Within HSE06 hybrid DFT, the zirconium-titanium pair (Zr_{Hf}–Ti_{Hf}) in m-HfO2 (charge -2, spin 1, about C1 symmetry, nucleus: O with 3 Hf at 2.09 to 2.18 Å and 1 Ti at 2.29 Å, 2.29 Å from the atom with the most spin) is found to have a principal component of A(¹⁷O) with the smallest absolute value of 0.87 MHz, a principal component of A(¹⁷O) with the second-largest magnitude of 1.68 MHz, a principal component of A(¹⁷O) with the largest absolute value of 2.68 MHz and a core contribution to the ¹⁷O Fermi contact term of 0.14 MHz.
The band of the Si-O stretch of OH bonded to Hf and Si (one mode per cell) at the reacting site after the step O-Hf(NEtMe)(OH)2* + H2O → O-Hf(OH)3* + HNEtMe (earlier: Hf(NEtMe)4 binds at O-H and loses NEtMe as HNEtMe, then H2O replaces the grafted group's NEtMe with OH, releasing HNEtMe (twice)) on α-cristobalite SiO2(101) surface with 4.9 single silanol groups per nm² (computational cell 1.6 nm² in area) was studied in GGA-PBEsol (remark: not checked against measurements; the product may have lower forms; rough, from few k-points), where its per-cell infrared absorption intensity summed over x and y in the surface plane equals 160 km/mol.
A freestanding 0.49 nm (111) film of AlNb3 [Pm-3n, no. 223] (thickness 7 atomic layers, two Al-terminated surfaces, T = 300 K, I ∥ [1-21]) was studied in RPBE on rescaled r²SCAN geometries (remark: not checked against measurements; very sensitive to the Fermi level), where its width-normalized ballistic conductance equals 2.67 G₀/nm, its ballistic electrical conductance divided by cross-section area equals 0.420 ×10¹⁵ S/m², its conductance per unit cross section relative to bulk in the ballistic limit equals 0.420 and its CRTA conductivity divided by the bulk value at identical τ equals 0.378.
The recoil ejection of WH from the surface of initially adsorbate-free W(110) slab with H added at an areal density of 21.2 nm⁻² (collective kick of the WH unit (shared ligands in) along the surface normal, outward, 10 W–W, 3 W–H and 1 H–W bonds to the surface, W at −1.21 Å relative to the highest atom, 0.85 nm² cell, 0 K) was studied in r²SCAN molecular dynamics (remark: this method missed its lab check on differences between elements' cohesive energies; it passes close to another atom), where its threshold kick energy for the W to escape as WH4 equals 10.7 eV.